{"formula": "amorphous 1:1:2 indium-gallium-zinc oxide", "case": "Zn atom (bonded to 4 O; 3.84 Å from the defect) at an O vacancy (charge +2; the missing O was bonded to 2 In and 2 Zn; nearest metals Zn at 2.0 Å, In at 2.4 Å, In at 2.4 Å, Zn at 3.0 Å and Ga at 3.4 Å)", "xc": "HSE06 on r2SCAN geometries", "remark": "such values missed their lab check; a learned potential made the glass; includes a lasting rearrangement of the glass", "C_Q(⁶⁷Zn) [MHz]": -10.7}
{"formula": "amorphous InGaZnO4 generated with a cooling rate of 3 K/ps", "case": "Zn atom (bonded to 4 O at 1.94 to 2.01 Å), quenched structure 4, no defects", "xc": "HSE06 on r2SCAN geometries", "remark": "such values missed their lab check; a learned potential made the glass", "C_Q(⁶⁷Zn) [MHz]": 18.0}